Calculated properties

Formula & Symmetry & Case & Theory & Ordering energy from a machine-learning potential, with cells relaxed by the potential rather than by DFT [meV atom⁻¹] \\
\hline
Fe7Co8Sb & Pm-3m & pair: Fe Sb & a learned potential, in random cells that it relaxed and DFT didn't & 3 \\